Crystal & Case & Theory & Remark & Shortest bond length Ni-Si [Å] & Longest bond length Ni-Si [Å] & Bond length Ni-Br (to the adsorbate) [Å] \\
\hline
bare NiSi(010), in the setting Pnma, whose b is the shortest axis & surface Ni atom (bonded to 4 Si, and to Br of the adsorbate; 0.2 Å above the adsorbate-free surface's top heavy atom) beside intact adsorbed SiBr4, coverage 0.89 per nm² & r2SCAN+rVV10 & the thin slab distorts; the surface is metastable, as it has a lower form; at best metastable, as a reacted form is lower & 2.24 & 2.36 & 2.57 \\